First-principles data

| formula | symmetry | theory | shear modulus G [GPa] | Young's modulus [GPa] |
|---|---|---|---|---|
| Ta2NiAl3 | #166 | r2SCAN | 133 | 321 |